Crystal  Symmetry  Functional  Remark  Result
rhombohedral Pd₆Te₃Se  R3  MACE-MPA-0 (machine-learned potential)  without LO-TO splitting  highest phonon wavenumber at q = 0 (without LO–TO splitting) 145 cm⁻¹
W3MoN4  Pm  r2SCAN+SOC  -  cell volume per atom 12 A^3/atom